DFT results

With DFT (LDA), we obtain for the (110) surface of Mg3BN3 (P4/mmm) (6.5 Å film) a valence band maximum below the vacuum level of 4.2 eV. Calculations on a (100)-oriented In$_4$TlI$_5$ surface (Immm, orthorhombic) (9.6 Å slab) with DFT-PBEsol yield a valence band maximum below the vacuum level of 4.8 eV.